Simulation summary

RhAlO₂ (R3̄m), (011̄2) face by r2SCAN => work function 4.6 eV
ScZr2Al (P4/mmm), (111) surface by r2SCAN => work function 4.0 eV
Hf2RuPdAs2 (I-42d), (110) surface by r2SCAN => work function 4.0 eV
Ta₄Zr₃Ca₂C₈ (P3̄m1), (0001) face by r2SCAN => work function 3.8 eV